Computed values

formula & symmetry & functional & result \\
\hline
F₈RbReTl₂ & No. 10 & DFT (r2SCAN) & nearest neighbours (Re–F) 1.87 Å; nearest neighbours (Tl–F) 2.43 Å; nearest neighbours (Rb–F) 2.83 Å \\
Ba2Sr3LaTe6 & C2/m & r²SCAN+rVV10 & net magnetic moment 0.00 μB/atom \\
La₃NiPt₃ & No. 44 & DFT (r2SCAN) & reflectance (450 nm) 49 %; reflectance (550 nm) 46 %; reflectance (633 nm) 50 %; reflectance (650 nm) 51 % \\
CsRb2InP2 & Ibam & r²SCAN+rVV10 & field gradient Vzz (P) -6.51 ×10²¹ V/m²; field gradient's asymmetry (P) 0.27 \\